First-principles data

According to r²SCAN, As3BGa2 [No. 119] has a volume of 19.5 Å³ per atom.

At the r2SCAN+SOC level, Al2Ca2In [No. 71] shows a volume of 25.9 Å³ per atom.

According to MACE-MPA-0 (machine-learned potential), Cl2Rb [No. 139] has a volume of 38.3 Å³ per atom.

According to GGA-PBEsol, Ge8Hf2LuSc [No. 8] has a volume of 17.9 Å³ per atom.

At the r²SCAN level, ordered Ba0.75Sr0.25O [No. 65] shows a volume of 20.3 Å³ per atom.

According to PET-OMAD-S (machine-learned potential), BInPSb [No. 25] has a volume of 20.5 Å³ per atom.

At the GGA-PBEsol level, AsBi2PSc4 [No. 10] shows a volume of 22.3 Å³ per atom.

At the HSE level, Ni2Pt7 [No. 162] shows a volume of 14.6 Å³ per atom.

At the MACE-MPA-0 (machine-learned potential) level, AgNi2Si [No. 140] shows a volume of 12.9 Å³ per atom.

At the LDA level, WTa3 [Cmmm] shows a volume of 16.7 Å³ per atom.

At the LDA level, HfNi2Si2 [No. 139] (at 5 GPa) shows a volume of 12.7 Å³ per atom.

At the r²SCAN level, Ba3Ca3O18Sr2Ta4 [No. 174] shows a volume of 15.7 Å³ per atom.